Relaxed structures from a DFT study of Si on C's site at the Si core of the basal 90° Shockley partial in SiC (P63mc)

They can include metastable forms and reference structures, such as a clean host or a free molecule. Learned potentials proposed many of the starting structures, and made any amorphous part.

The defect in the dipole's cell (C447Si449), relaxed in r2SCAN:
896
Lattice="19.5304 -20.1947 -1.4829 17.7455 20.1947 1.5496 0 0 12.3107" pbc="T T T"
C 7.014 -2.98 -0.085
Si 5.338 -2.253 -0.105
C 19.112 -17.968 -0.036
Si 20.909 -17.344 -0.037
C 20.987 -15.451 -0.012
C 15.692 -15.421 -0.016
Si 17.466 -14.799 -0.01
Si 22.779 -14.827 -0.004
C 17.5 -12.906 0.012
C 22.814 -12.923 0.023
Si 15.736 -12.274 0.014
Si 21.042 -12.287 0.021
Si 26.389 -12.318 0.046
C 10.427 -10.414 0.023
C 15.734 -10.395 0.033
C 21.049 -10.391 0.041
Si 13.961 -9.778 0.033
Si 19.269 -9.76 0.041
Si 24.618 -9.75 0.049
C 8.646 -7.951 0.005
Si 10.418 -7.357 0.037
C 31.823 -5.322 0.03
Si 6.936 -4.853 -0.033
Si 28.189 -4.581 0.039
C 33.775 -2.814 0.002
Si 32.023 -2.149 -0.004
C 26.397 -10.401 0.053
C 13.938 -7.9 0.052
C 19.244 -7.864 0.062
C 24.613 -7.831 0.064
C 29.982 -7.846 0.061
Si 15.692 -7.258 0.061
Si 21.015 -7.232 0.068
Si 26.398 -7.178 0.064
C 10.41 -5.508 0.062
C 15.638 -5.375 0.087
C 20.956 -5.341 0.09
C 26.382 -5.249 0.078
Si 12.136 -4.819 0.085
Si 17.384 -4.727 0.092
Si 22.722 -4.694 0.099
C 12.081 -2.934 0.133
C 17.267 -2.835 0.118
C 22.581 -2.8 0.144
C 28.187 -2.606 0.06
Si 15.473 -2.218 0.126
Si 20.766 -2.186 0.13
Si 26.215 -2.069 0.136
C 20.556 -0.302 0.146
Si 18.755 0.325 0.133
Si 10.319 -2.407 0.156
C 15.247 -0.333 0.154
Si 13.422 0.278 0.199
Si 24.036 0.375 0.193
C 25.84 -0.211 0.294
C 9.896 -0.574 0.452
C 8.31 -0.559 1.1
C 29.632 -0.19 1.305
C 4.444 -2.876 1.446
Si 7.891 -2.392 1.441
Si 2.723 -2.213 1.448
C 2.94 -0.318 1.408
Si 4.765 0.293 1.363
Si 31.426 0.39 1.425
C 4.942 2.184 1.428
Si 6.781 2.767 1.437
Si 18.252 -17.331 1.504
C 23.66 -15.471 1.53
C 18.332 -15.439 1.525
Si 14.834 -14.774 1.527
Si 20.113 -14.811 1.531
C 14.857 -12.892 1.549
Si 7.766 -7.35 1.538
C 7.78 -5.495 1.52
C 31.017 -2.757 1.533
Si 34.697 -2.185 1.529
Si 29.216 -2.051 1.53
C 34.901 -0.29 1.49
Si 36.699 0.335 1.499
C 31.591 2.279 1.497
Si 33.367 2.885 1.51
Si 28.163 3.032 1.527
C 6.822 4.675 1.494
C 28.176 4.877 1.541
Si 29.948 5.456 1.538
Si 10.433 10.426 1.548
C 15.803 12.309 1.528
C 21.101 12.284 1.533
Si 17.588 12.931 1.526
Si 22.872 12.887 1.534
Si 12.247 12.968 1.53
C 17.651 14.824 1.503
C 22.911 14.763 1.51
Si 14.112 15.483 1.504
Si 19.441 15.452 1.499
C 19.565 17.349 1.467
Si 17.824 17.996 1.468
C 20.151 -12.912 1.555
C 25.488 -12.947 1.577
Si 13.091 -12.269 1.55
Si 18.383 -12.282 1.555
Si 23.713 -12.295 1.567
C 13.086 -10.404 1.568
C 18.386 -10.393 1.576
C 23.724 -10.389 1.584
Si 11.311 -9.806 1.566
Si 16.611 -9.764 1.576
Si 21.941 -9.754 1.583
Si 27.291 -9.749 1.594
C 11.299 -7.945 1.577
C 16.583 -7.875 1.597
C 21.925 -7.85 1.602
C 27.297 -7.818 1.601
Si 13.05 -7.298 1.593
Si 18.346 -7.243 1.603
Si 23.704 -7.208 1.607
Si 29.085 -7.177 1.591
C 13.015 -5.424 1.62
C 18.286 -5.356 1.627
C 23.661 -5.307 1.628
C 29.101 -5.242 1.578
Si 9.541 -4.917 1.602
Si 14.746 -4.752 1.63
Si 20.043 -4.714 1.634
Si 30.934 -4.661 1.563
Si 25.443 -4.641 1.631
C 10.509 2.084 1.648
C 21.244 2.231 1.647
C 26.428 2.395 1.638
Si 12.301 2.769 1.648
Si 17.695 2.838 1.642
Si 22.982 2.879 1.646
C 12.236 4.671 1.605
C 17.611 4.727 1.612
C 22.918 4.763 1.611
Si 8.627 5.285 1.561
Si 14.019 5.33 1.604
Si 19.375 5.367 1.608
Si 24.66 5.433 1.596
C 8.636 7.216 1.555
C 13.992 7.237 1.579
C 19.338 7.259 1.584
C 24.641 7.303 1.577
C 29.953 7.324 1.559
Si 12.205 7.86 1.569
Si 17.557 7.88 1.579
Si 22.867 7.896 1.58
Si 28.178 7.924 1.562
C 12.21 9.772 1.55
C 17.551 9.771 1.556
C 22.856 9.768 1.562
Si 15.777 10.407 1.55
Si 21.089 10.398 1.555
Si 26.396 10.381 1.565
C 9.558 -3.087 1.666
C 14.644 -2.859 1.662
C 19.914 -2.821 1.663
C 25.344 -2.741 1.672
Si 12.863 -2.26 1.682
Si 18.11 -2.201 1.66
Si 23.473 -2.154 1.672
C 17.908 -0.316 1.673
C 23.213 -0.276 1.721
Si 16.097 0.309 1.685
Si 21.409 0.34 1.683
C 15.932 2.202 1.651
C 12.572 -0.378 1.764
Si 10.703 0.185 1.892
Si 26.624 0.549 1.88
Si 7.495 0.206 2.747
Si 28.839 0.558 2.801
C 5.624 -0.36 2.873
C 19.112 -17.968 3.04
Si 20.908 -17.344 3.04
Si 6.936 -4.853 3.044
C 7.014 -2.98 2.993
Si 5.338 -2.254 2.973
C 32.254 -0.261 2.975
Si 2.084 0.322 2.957
Si 34.052 0.351 3.02
C 7.687 2.104 2.967
C 2.248 2.214 2.98
C 34.213 2.242 3.046
C 29.008 2.404 3.041
Si 4.061 2.826 2.975
Si 30.769 2.948 3.043
Si 5.932 5.332 3.034
C 14.986 14.838 3.045
C 20.294 14.807 3.043
Si 22.074 15.422 3.04
Si 16.789 15.465 3.04
C 16.917 17.362 3.016
C 20.988 -15.45 3.065
C 15.692 -15.421 3.062
Si 17.466 -14.799 3.067
Si 22.779 -14.826 3.073
C 17.499 -12.906 3.09
C 22.815 -12.921 3.1
Si 15.736 -12.274 3.091
Si 21.042 -12.286 3.098
Si 26.389 -12.315 3.123
C 10.427 -10.414 3.102
C 15.734 -10.395 3.11
C 21.051 -10.39 3.117
C 26.398 -10.396 3.129
Si 13.961 -9.778 3.111
Si 19.27 -9.759 3.118
Si 24.618 -9.747 3.127
C 8.646 -7.951 3.083
C 13.937 -7.9 3.129
C 19.246 -7.863 3.138
C 24.614 -7.828 3.143
C 29.977 -7.831 3.128
Si 10.418 -7.357 3.115
Si 15.691 -7.259 3.139
Si 21.018 -7.23 3.144
Si 26.399 -7.176 3.144
C 10.41 -5.508 3.139
C 31.823 -5.319 3.103
Si 28.185 -4.578 3.113
C 33.755 -2.811 3.068
C 28.174 -2.603 3.075
Si 31.987 -2.149 3.053
Si 9.544 2.691 3.139
C 9.528 4.625 3.118
C 14.933 4.71 3.149
C 25.543 4.835 3.136
C 30.813 4.821 3.071
Si 11.32 5.295 3.133
Si 16.707 5.354 3.145
Si 22.028 5.383 3.146
Si 27.297 5.474 3.089
C 11.31 7.218 3.11
C 16.67 7.252 3.121
C 21.994 7.269 3.122
C 27.292 7.332 3.099
Si 9.53 7.861 3.095
Si 14.885 7.872 3.114
Si 20.218 7.884 3.119
Si 25.517 7.915 3.112
C 9.536 9.782 3.084
C 14.884 9.771 3.093
C 20.208 9.768 3.098
C 25.509 9.775 3.106
Si 13.107 10.413 3.087
Si 18.439 10.403 3.091
Si 23.737 10.387 3.098
C 13.133 12.325 3.07
C 18.46 12.299 3.068
C 23.739 12.26 3.078
Si 14.926 12.942 3.065
Si 20.236 12.918 3.067
C 15.637 -5.375 3.164
C 20.962 -5.338 3.167
C 26.384 -5.253 3.159
Si 12.136 -4.819 3.163
Si 17.383 -4.727 3.17
Si 22.731 -4.691 3.174
C 12.081 -2.934 3.211
C 17.263 -2.836 3.194
C 22.609 -2.797 3.205
Si 10.319 -2.407 3.234
Si 15.471 -2.219 3.204
Si 20.78 -2.186 3.199
Si 26.223 -2.072 3.212
C 15.246 -0.334 3.231
C 20.567 -0.302 3.218
Si 18.76 0.324 3.208
C 13.241 2.17 3.2
C 18.6 2.216 3.184
C 23.863 2.262 3.191
Si 15.014 2.818 3.184
Si 20.352 2.853 3.181
Si 25.566 2.973 3.175
C 20.272 4.739 3.151
Si 13.421 0.278 3.277
Si 24.044 0.372 3.274
C 25.843 -0.216 3.379
C 9.896 -0.574 3.53
C 8.31 -0.559 4.178
C 29.631 -0.188 4.369
Si 4.765 0.293 4.441
C 4.444 -2.876 4.524
Si 7.891 -2.392 4.519
Si 2.723 -2.213 4.527
Si 29.214 -2.05 4.546
C 2.94 -0.318 4.487
Si 31.426 0.389 4.497
C 4.943 2.183 4.505
Si 6.781 2.767 4.515
C 19.569 17.348 4.545
Si 17.83 17.996 4.545
C 18.022 19.893 4.519
Si 18.254 -17.33 4.581
C 23.66 -15.472 4.607
C 18.333 -15.438 4.603
Si 14.836 -14.771 4.604
Si 20.114 -14.811 4.608
C 14.857 -12.89 4.626
C 20.152 -12.912 4.631
Si 13.091 -12.27 4.628
Si 18.383 -12.281 4.632
Si 23.713 -12.295 4.644
C 13.086 -10.404 4.646
Si 11.311 -9.806 4.644
Si 7.766 -7.35 4.615
C 7.78 -5.495 4.598
Si 30.934 -4.661 4.637
C 31.016 -2.756 4.601
Si 34.696 -2.185 4.595
C 34.899 -0.29 4.561
Si 36.699 0.335 4.574
C 31.592 2.279 4.573
Si 33.367 2.885 4.587
Si 28.162 3.036 4.598
C 6.821 4.675 4.571
C 28.176 4.88 4.615
Si 8.627 5.285 4.638
Si 29.948 5.457 4.615
C 8.635 7.216 4.632
C 29.953 7.324 4.636
Si 12.204 7.862 4.647
Si 28.178 7.923 4.64
C 12.208 9.775 4.628
C 17.552 9.77 4.634
C 22.856 9.767 4.64
Si 10.431 10.433 4.621
Si 15.779 10.406 4.628
Si 21.089 10.397 4.633
Si 26.396 10.381 4.643
C 15.805 12.307 4.606
C 21.101 12.284 4.611
Si 17.589 12.93 4.604
Si 22.872 12.887 4.612
Si 12.247 12.971 4.605
C 17.653 14.823 4.581
C 22.911 14.763 4.588
Si 14.11 15.484 4.579
Si 19.443 15.452 4.577
C 25.488 -12.947 4.654
C 18.386 -10.393 4.652
C 23.724 -10.389 4.661
Si 16.611 -9.764 4.653
Si 21.941 -9.754 4.661
Si 27.291 -9.748 4.672
C 11.299 -7.945 4.655
C 16.583 -7.875 4.674
C 21.925 -7.85 4.68
C 27.297 -7.817 4.68
Si 13.05 -7.298 4.67
Si 18.346 -7.243 4.68
Si 23.704 -7.208 4.686
Si 29.085 -7.177 4.665
C 13.015 -5.424 4.698
C 18.286 -5.356 4.703
C 23.661 -5.308 4.707
C 29.101 -5.242 4.65
Si 9.541 -4.918 4.68
Si 14.746 -4.752 4.707
Si 20.043 -4.714 4.709
Si 25.443 -4.642 4.711
C 9.557 -3.087 4.744
C 14.644 -2.86 4.74
C 19.914 -2.821 4.729
C 25.344 -2.743 4.747
Si 18.111 -2.201 4.732
Si 23.473 -2.155 4.747
C 17.908 -0.316 4.746
C 10.509 2.084 4.726
C 15.932 2.202 4.728
C 21.244 2.231 4.725
C 26.429 2.394 4.716
Si 12.301 2.769 4.725
Si 17.695 2.838 4.718
Si 22.983 2.879 4.724
C 12.236 4.671 4.682
C 17.611 4.727 4.689
C 22.918 4.763 4.689
Si 14.019 5.331 4.681
Si 19.375 5.367 4.685
Si 24.661 5.432 4.675
C 13.992 7.238 4.656
C 19.338 7.259 4.661
C 24.641 7.302 4.656
Si 17.558 7.88 4.656
Si 22.867 7.896 4.657
Si 12.863 -2.26 4.76
C 12.572 -0.378 4.842
C 23.213 -0.276 4.799
Si 16.097 0.309 4.76
Si 21.409 0.34 4.76
Si 10.703 0.185 4.97
Si 26.625 0.549 4.964
Si 7.495 0.206 5.824
Si 28.848 0.584 5.857
C 5.625 -0.36 5.951
C 32.266 -0.258 6.046
Si 2.082 0.322 6.034
C 7.687 2.104 6.045
C 19.112 -17.967 6.118
Si 20.908 -17.344 6.118
C 20.987 -15.45 6.143
C 15.696 -15.416 6.139
Si 17.468 -14.797 6.145
Si 22.779 -14.827 6.15
Si 6.936 -4.853 6.122
C 7.014 -2.98 6.071
C 33.774 -2.814 6.134
C 28.192 -2.6 6.091
Si 5.338 -2.254 6.051
Si 32.021 -2.149 6.11
Si 34.057 0.353 6.093
C 2.247 2.214 6.057
C 34.216 2.244 6.122
C 29.01 2.421 6.109
Si 4.061 2.826 6.052
Si 30.773 2.956 6.118
C 30.815 4.826 6.147
Si 5.932 5.332 6.111
C 13.133 12.324 6.145
C 18.46 12.299 6.147
Si 14.926 12.942 6.141
Si 20.236 12.918 6.145
C 14.986 14.838 6.119
C 20.294 14.807 6.121
Si 22.074 15.422 6.118
Si 16.789 15.465 6.115
C 16.917 17.362 6.086
C 17.501 -12.904 6.168
C 22.815 -12.923 6.176
Si 15.737 -12.274 6.169
Si 21.042 -12.286 6.175
Si 26.388 -12.317 6.2
C 10.427 -10.415 6.179
C 15.735 -10.395 6.188
C 21.049 -10.391 6.194
C 26.397 -10.401 6.205
Si 13.961 -9.778 6.188
Si 19.269 -9.76 6.195
Si 24.618 -9.749 6.205
C 8.647 -7.951 6.16
C 13.938 -7.9 6.207
C 19.244 -7.864 6.215
C 24.613 -7.83 6.221
C 29.983 -7.848 6.195
Si 10.418 -7.357 6.193
Si 15.692 -7.258 6.216
Si 21.015 -7.232 6.221
Si 26.399 -7.177 6.225
C 10.41 -5.508 6.217
C 15.638 -5.375 6.241
C 20.956 -5.341 6.243
C 31.823 -5.322 6.176
C 26.383 -5.246 6.242
Si 12.136 -4.819 6.24
Si 17.384 -4.727 6.247
Si 22.723 -4.695 6.249
Si 28.192 -4.579 6.187
Si 9.545 2.691 6.216
C 9.528 4.625 6.196
C 14.933 4.71 6.226
C 20.271 4.74 6.228
C 25.544 4.831 6.216
Si 11.32 5.295 6.211
Si 16.707 5.354 6.223
Si 22.025 5.386 6.221
Si 27.299 5.468 6.17
C 11.31 7.218 6.188
C 16.671 7.252 6.198
C 21.993 7.271 6.198
C 27.293 7.328 6.178
Si 9.53 7.861 6.171
Si 14.885 7.871 6.192
Si 20.218 7.885 6.196
Si 25.518 7.914 6.19
C 9.536 9.782 6.158
C 14.884 9.771 6.17
C 20.207 9.768 6.175
C 25.51 9.774 6.183
Si 13.108 10.413 6.163
Si 18.439 10.404 6.169
Si 23.737 10.386 6.176
C 23.739 12.259 6.156
C 12.081 -2.934 6.289
C 17.267 -2.835 6.271
C 22.582 -2.8 6.267
Si 10.319 -2.407 6.312
Si 15.473 -2.218 6.281
Si 20.766 -2.186 6.268
Si 26.212 -2.072 6.291
C 15.247 -0.333 6.308
C 20.557 -0.302 6.29
Si 18.756 0.324 6.282
C 13.242 2.17 6.277
C 18.597 2.217 6.26
C 23.863 2.264 6.272
Si 15.015 2.818 6.262
Si 20.348 2.854 6.256
Si 25.57 2.969 6.256
Si 13.422 0.278 6.354
Si 24.036 0.373 6.354
C 25.839 -0.218 6.461
C 9.896 -0.574 6.607
C 8.31 -0.559 7.256
C 29.667 -0.117 7.411
Si 29.358 -1.962 7.462
Si 4.765 0.293 7.518
C 4.443 -2.876 7.601
C 31.073 -2.757 7.647
Si 7.891 -2.392 7.597
Si 2.721 -2.213 7.604
C 2.939 -0.318 7.564
C 34.896 -0.288 7.64
Si 31.448 0.42 7.564
C 4.942 2.184 7.583
C 31.603 2.297 7.648
Si 6.78 2.767 7.592
C 6.821 4.675 7.648
C 19.565 17.349 7.622
Si 17.824 17.996 7.622
C 18.019 19.893 7.596
Si 18.254 -17.329 7.659
C 23.659 -15.472 7.685
C 18.333 -15.438 7.681
Si 14.836 -14.773 7.682
Si 20.114 -14.811 7.686
C 14.857 -12.891 7.704
C 20.152 -12.912 7.709
C 25.488 -12.948 7.731
Si 13.091 -12.27 7.706
Si 18.384 -12.281 7.71
Si 23.712 -12.299 7.72
C 13.087 -10.405 7.723
C 18.387 -10.393 7.73
C 23.721 -10.395 7.736
Si 11.312 -9.806 7.721
Si 16.611 -9.764 7.731
Si 21.938 -9.757 7.738
Si 27.29 -9.757 7.748
C 11.3 -7.945 7.732
Si 7.766 -7.35 7.693
Si 13.051 -7.298 7.748
Si 29.091 -7.207 7.728
C 7.78 -5.495 7.676
C 29.112 -5.297 7.705
Si 30.933 -4.665 7.709
Si 34.689 -2.183 7.676
Si 36.697 0.335 7.652
Si 33.374 2.893 7.664
Si 28.17 3.018 7.683
C 28.178 4.868 7.698
Si 8.627 5.285 7.716
Si 29.948 5.453 7.694
C 8.636 7.216 7.71
C 13.993 7.237 7.734
C 19.338 7.259 7.738
C 24.641 7.302 7.733
C 29.953 7.322 7.714
Si 12.206 7.86 7.725
Si 17.558 7.88 7.734
Si 22.867 7.896 7.734
Si 28.178 7.923 7.718
C 12.21 9.771 7.705
C 17.551 9.771 7.712
C 22.856 9.767 7.717
Si 10.434 10.425 7.693
Si 15.778 10.407 7.706
Si 21.089 10.397 7.711
Si 26.396 10.381 7.721
C 15.803 12.309 7.684
C 21.101 12.284 7.688
Si 17.588 12.931 7.681
Si 22.872 12.887 7.69
Si 12.247 12.968 7.679
C 17.651 14.824 7.659
C 22.911 14.763 7.666
Si 14.112 15.483 7.653
Si 19.441 15.452 7.654
C 16.583 -7.875 7.752
C 21.918 -7.854 7.757
C 27.294 -7.832 7.756
Si 18.346 -7.243 7.758
Si 23.696 -7.217 7.763
C 13.015 -5.424 7.775
C 18.286 -5.355 7.781
C 23.647 -5.318 7.784
Si 9.541 -4.918 7.757
Si 14.747 -4.752 7.785
Si 20.043 -4.714 7.787
Si 25.423 -4.652 7.792
C 9.558 -3.087 7.822
C 14.646 -2.859 7.818
C 19.918 -2.82 7.81
C 25.259 -2.746 7.8
Si 12.863 -2.26 7.837
Si 18.112 -2.2 7.811
Si 23.425 -2.156 7.806
C 17.909 -0.315 7.825
Si 16.097 0.309 7.838
Si 21.393 0.343 7.832
C 10.509 2.084 7.803
C 15.932 2.202 7.806
C 21.236 2.234 7.8
C 26.435 2.38 7.797
Si 12.302 2.768 7.803
Si 17.694 2.839 7.796
Si 22.972 2.889 7.797
C 12.236 4.671 7.76
C 17.611 4.727 7.767
C 22.914 4.769 7.763
Si 14.02 5.33 7.759
Si 19.375 5.367 7.762
Si 24.66 5.433 7.751
C 12.573 -0.378 7.92
C 23.184 -0.272 7.87
Si 10.703 0.185 8.047
Si 26.611 0.53 8.055
Si 7.495 0.207 8.902
C 5.624 -0.36 9.029
Si 28.856 0.517 8.975
C 7.014 -2.98 9.148
Si 5.337 -2.253 9.128
C 32.253 -0.247 9.128
Si 2.082 0.322 9.112
C 7.687 2.104 9.122
C 2.247 2.214 9.135
Si 4.06 2.826 9.13
C 19.112 -17.967 9.196
Si 20.908 -17.344 9.196
C 20.987 -15.45 9.221
C 15.696 -15.416 9.218
Si 17.468 -14.796 9.223
Si 22.779 -14.827 9.228
C 17.501 -12.904 9.245
Si 15.737 -12.274 9.247
C 8.647 -7.951 9.238
Si 6.936 -4.853 9.2
C 33.756 -2.807 9.223
Si 28.109 -2.523 9.209
Si 31.993 -2.137 9.206
Si 34.053 0.355 9.173
C 34.216 2.246 9.201
C 29.014 2.382 9.198
Si 30.773 2.945 9.2
C 30.813 4.819 9.227
Si 5.932 5.331 9.188
Si 27.298 5.467 9.245
Si 9.531 7.861 9.249
C 9.538 9.781 9.236
C 14.883 9.771 9.248
Si 13.106 10.413 9.241
Si 18.438 10.404 9.247
C 13.13 12.327 9.223
C 18.46 12.3 9.224
C 23.739 12.259 9.234
Si 14.923 12.944 9.22
Si 20.236 12.918 9.223
C 14.983 14.842 9.199
C 20.293 14.807 9.199
Si 22.074 15.422 9.195
Si 16.786 15.466 9.194
C 16.911 17.364 9.167
C 22.815 -12.923 9.255
Si 21.042 -12.287 9.253
Si 26.388 -12.319 9.278
C 10.427 -10.415 9.256
C 15.735 -10.395 9.266
C 21.049 -10.392 9.273
C 26.396 -10.403 9.285
Si 13.961 -9.778 9.266
Si 19.269 -9.76 9.274
Si 24.61 -9.761 9.282
C 13.938 -7.9 9.285
C 19.244 -7.864 9.294
C 24.595 -7.855 9.298
C 29.978 -7.84 9.284
Si 10.418 -7.357 9.27
Si 15.692 -7.258 9.294
Si 21.014 -7.233 9.3
Si 26.374 -7.217 9.3
C 10.411 -5.508 9.295
C 15.638 -5.375 9.319
C 20.955 -5.341 9.322
C 26.339 -5.32 9.316
C 31.818 -5.313 9.257
Si 12.136 -4.819 9.318
Si 28.17 -4.779 9.268
Si 17.384 -4.727 9.325
Si 22.721 -4.695 9.33
C 17.267 -2.834 9.35
C 18.596 2.217 9.339
C 23.84 2.289 9.344
Si 9.545 2.691 9.294
Si 15.015 2.818 9.34
Si 20.347 2.855 9.336
Si 25.562 2.969 9.33
C 9.528 4.625 9.273
C 14.934 4.709 9.304
C 20.27 4.74 9.307
C 25.541 4.832 9.29
Si 11.32 5.294 9.289
Si 16.707 5.354 9.301
Si 22.025 5.386 9.301
C 11.311 7.217 9.266
C 16.671 7.252 9.276
C 21.993 7.271 9.277
C 27.293 7.327 9.255
Si 14.885 7.872 9.27
Si 20.218 7.885 9.274
Si 25.518 7.914 9.267
C 20.207 9.768 9.253
C 25.51 9.774 9.261
Si 23.737 10.386 9.254
C 12.081 -2.934 9.366
C 22.591 -2.798 9.361
Si 10.319 -2.407 9.389
Si 15.474 -2.218 9.359
Si 20.769 -2.185 9.354
Si 25.94 -1.987 9.385
C 15.248 -0.333 9.386
C 20.558 -0.3 9.373
Si 13.422 0.278 9.432
Si 18.755 0.325 9.363
Si 23.976 0.412 9.427
C 13.242 2.17 9.355
C 25.735 -0.147 9.534
C 9.896 -0.574 9.685
C 8.31 -0.559 10.333
C 2.939 -0.318 10.642
C 29.693 -0.138 10.579
Si 4.765 0.293 10.596
Si 18.255 -17.329 10.738
C 4.443 -2.876 10.679
Si 7.891 -2.392 10.674
Si 2.721 -2.213 10.681
C 34.894 -0.288 10.719
Si 36.696 0.335 10.73
Si 31.46 0.414 10.672
C 4.942 2.184 10.661
C 31.606 2.295 10.734
Si 6.78 2.767 10.67
Si 33.375 2.894 10.744
C 6.821 4.675 10.726
C 17.65 14.825 10.737
C 22.911 14.763 10.743
Si 14.107 15.489 10.734
Si 19.441 15.452 10.732
C 19.565 17.349 10.7
Si 17.823 17.997 10.701
C 18.018 19.893 10.673
C 23.659 -15.472 10.763
C 18.333 -15.438 10.759
Si 14.835 -14.773 10.76
Si 20.114 -14.811 10.764
C 14.857 -12.891 10.782
C 20.152 -12.912 10.788
C 25.488 -12.948 10.81
Si 13.091 -12.27 10.783
Si 18.384 -12.281 10.789
Si 23.712 -12.299 10.801
C 13.086 -10.404 10.801
C 18.387 -10.393 10.809
C 23.721 -10.396 10.819
Si 11.312 -9.806 10.798
Si 16.611 -9.764 10.809
Si 21.938 -9.757 10.817
Si 27.29 -9.757 10.829
C 11.3 -7.944 10.81
C 16.583 -7.875 10.83
C 21.919 -7.854 10.836
C 27.294 -7.833 10.836
Si 7.766 -7.35 10.77
Si 13.051 -7.297 10.825
Si 18.346 -7.243 10.836
Si 23.696 -7.216 10.84
Si 29.09 -7.206 10.836
C 7.78 -5.495 10.753
C 29.11 -5.292 10.833
Si 9.541 -4.918 10.835
Si 30.935 -4.667 10.8
C 31.079 -2.762 10.794
Si 34.689 -2.183 10.757
Si 28.166 3.022 10.754
C 12.236 4.671 10.837
C 17.611 4.727 10.845
C 22.914 4.77 10.846
C 28.178 4.871 10.772
Si 8.627 5.285 10.794
Si 14.019 5.33 10.837
Si 19.375 5.367 10.841
Si 24.66 5.433 10.829
Si 29.948 5.453 10.77
C 8.636 7.216 10.788
C 13.992 7.238 10.812
C 19.338 7.259 10.817
C 24.641 7.302 10.81
C 29.953 7.322 10.791
Si 12.205 7.86 10.802
Si 17.557 7.88 10.812
Si 22.867 7.896 10.812
Si 28.178 7.923 10.795
C 12.209 9.773 10.783
C 17.551 9.771 10.79
C 22.856 9.767 10.795
Si 10.432 10.428 10.776
Si 15.777 10.407 10.783
Si 21.089 10.397 10.789
Si 26.396 10.381 10.798
C 15.803 12.309 10.762
C 21.101 12.284 10.766
Si 17.587 12.932 10.759
Si 22.872 12.887 10.767
Si 12.244 12.972 10.759
C 13.015 -5.424 10.853
C 18.286 -5.355 10.86
C 23.647 -5.316 10.862
Si 14.747 -4.752 10.863
Si 20.042 -4.714 10.866
Si 25.424 -4.652 10.864
C 9.558 -3.087 10.899
C 14.646 -2.859 10.896
C 19.917 -2.82 10.892
C 25.26 -2.746 10.942
Si 12.863 -2.26 10.915
Si 18.112 -2.2 10.891
Si 23.424 -2.155 10.926
Si 29.358 -1.978 10.917
C 17.908 -0.315 10.905
Si 16.097 0.309 10.917
Si 21.392 0.343 10.922
C 10.509 2.084 10.881
C 15.932 2.202 10.884
C 21.236 2.234 10.882
C 26.428 2.397 10.87
Si 12.302 2.768 10.881
Si 17.694 2.839 10.875
Si 22.972 2.89 10.882
C 12.573 -0.378 10.998
C 23.183 -0.271 10.96
Si 10.703 0.185 11.125
Si 26.611 0.549 11.098
Si 7.495 0.207 11.979
Si 28.848 0.571 12.045
C 5.624 -0.36 12.106
C 32.271 -0.258 12.22
Si 2.082 0.322 12.189
C 7.687 2.104 12.2
C 2.247 2.214 12.213
Si 4.06 2.826 12.208
C 16.911 17.364 12.245
Si 34.06 0.354 12.259
C 34.217 2.245 12.281
C 29.005 2.411 12.281
Si 30.771 2.951 12.278
C 30.813 4.822 12.305
Si 5.932 5.331 12.267
Si 27.299 5.469 12.322
C 11.311 7.217 12.343
C 27.293 7.329 12.332
Si 9.531 7.861 12.328
Si 14.884 7.872 12.348
Si 25.518 7.914 12.345
C 9.538 9.781 12.317
C 14.883 9.771 12.326
C 20.207 9.768 12.331
C 25.51 9.774 12.338
Si 13.106 10.414 12.319
Si 18.438 10.404 12.325
Si 23.737 10.387 12.331
C 13.13 12.327 12.301
C 18.46 12.3 12.302
C 23.739 12.259 12.311
Si 14.923 12.944 12.297
Si 20.236 12.919 12.3
C 14.983 14.842 12.276
C 20.293 14.807 12.276
Si 22.074 15.422 12.273
Si 16.786 15.466 12.272
C 13.242 2.17 12.433
C 18.597 2.217 12.418
C 23.861 2.266 12.421
Si 9.544 2.691 12.372
Si 15.015 2.818 12.418
Si 20.348 2.854 12.416
Si 25.566 2.973 12.407
C 9.528 4.625 12.351
C 14.933 4.709 12.382
C 20.271 4.74 12.386
C 25.543 4.835 12.369
Si 11.32 5.295 12.366
Si 16.707 5.354 12.379
Si 22.025 5.387 12.381
C 16.67 7.252 12.354
C 21.993 7.271 12.356
Si 20.218 7.885 12.352
C 18.018 19.893 13.751
